formula  symmetry  theory  energy to give off H2 [eV per molecule]  mass that the first step gives off as H2 [%]
barium gallium hydride BaGaH5  Pmn21, orthorhombic  r2SCAN  0.02  1.43
sodium palladium hydride Na2PdH4  I4/mmm, tetragonal  r2SCAN  0.61  1.29